First-principles data

PtPS in P213, (001) surface, 11.6 Å film | PET-OMat-S (machine-learned potential) | surface energy per unit area 0.22 J/m2
KCNSe in Pbcm, no. 57, (0 1 0) facet, 10.0 Å thin film | PET-OMAD-S (machine-learned potential) | surface energy per unit area 0.17 J/m2
Ti3Te in Pm-3m, no. 221, (1 1 1) facet, 14.1 Å thin film | r2SCAN+SOC | surface energy per unit area 1.29 J/m2
Nb2Ta in I4/mmm, no. 139, (0 0 1) facet, 9.8 Å thin film | MACE-MPA-0 (machine-learned potential) | surface energy per unit area 2.17 J/m2
CoIr2 in C2/m, no. 12, (1 0 0) facet, 14.0 Å thin film | GGA-PBEsol | surface energy per unit area 3.31 J/m2
bismuth oxyselenide in C2/c, no. 15, (0 0 1) facet, 5.7 Å thin film | HISS (remark: doubtful: it includes the strain energy of another functional's geometry) | surface energy per unit area 0.30 J/m2
CaCo4Sn6 in I-42m, (001) surface, 13.9 Å film | mBEEF (remark: doubtful: it includes the strain energy of another functional's geometry) | surface energy per unit area 1.06 J/m2
YSc2ZrSb2 in I4mm, (100) surface, 8.3 Å film | SCAN+rVV10 (remark: doubtful: it includes the strain energy of another functional's geometry) | surface energy per unit area 1.36 J/m2
MnAlB in C2/m, (010) surface, 4.4 Å film | r²SCAN | surface energy per unit area 2.07 J/m2
VCo2Ga in Fm-3m, (110) surface, 4.0 Å film | LDA (remark: doubtful: it includes the strain energy of another functional's geometry) | surface energy per unit area 2.50 J/m2
MgCa4 in I4/m, no. 87, (1 1 0) facet, 20.3 Å thin film | GGA-PBEsol | surface energy per unit area 0.56 J/m2
BiAgOSe in P4/nmm, no. 129, (1 0 1) facet, 7.3 Å thin film | GGA-PBEsol | surface energy per unit area 0.64 J/m2
AuPd4Sc5 in P4/mmm, no. 123, (1 1 0) facet, 9.2 Å thin film | HSE (remark: doubtful: it includes the strain energy of another functional's geometry) | surface energy per unit area 1.20 J/m2
CoAl12 in Im-3, (001) surface, 11.1 Å film | r²SCAN | surface energy per unit area 1.08 J/m2
La2Mg in Cmcm, no. 63, (0 0 1) facet, 11.4 Å thin film | HSE (remark: doubtful: it includes the strain energy of another functional's geometry) | surface energy per unit area 0.78 J/m2
barium titanate in C2/c, no. 15, (0 0 1) facet, 8.9 Å thin film | r2SCAN+D3(BJ)-ATM | surface energy per unit area 0.81 J/m2